optB88-vdW predicts that ordered Zr0.5Ti0.5SnTe4 in Cm (remark: doubtful: it includes the strain energy of another functional's geometry) has a TiSnTe4–ZrSnTe4 mixing energy (Cmc21 endmembers as reference) of 1.389 meV/atom.